Computed values

Crystal  Symmetry  Theory  Remark  Energy of mixing from Sr4FePtO8 and Ca4FePtO8 in the Cmmm structure [meV/atom]
orthorhombic Sr3CaFePtO8  Amm2, no. 38  PBEsol  doubtful: the cell and its end members may not have kept one structure  8.019
SrCa3FePtO8  Amm2  CHGNet 0.3.0 (machine-learned potential)  doubtful: the cell and its end members may not have kept one structure  5.127